DFT results

crystal & symmetry & case & method & shortest interatomic distance d(Al–N) at the highest stress for pairs that were neighbours before straining [Å] & maximum Al–N bond length at peak stress (bonds as defined in the unstrained crystal) [Å] & shortest interatomic distance d(Mn–N) at the highest stress for pairs that were neighbours before straining [Å] & maximum Mn–N bond length at peak stress (bonds as defined in the unstrained crystal) [Å] \\
\hline
aluminum nitride & P6_3mc & ordered alloy with Mn on 1 of 8 Al sites, WZ structure, P3m1 Al7MnN8 cell, charge state q = 0, tension ∥ [0001], other σij = 0 & r²SCAN & 1.86 & 2.29 & 1.98 & 2.33 \\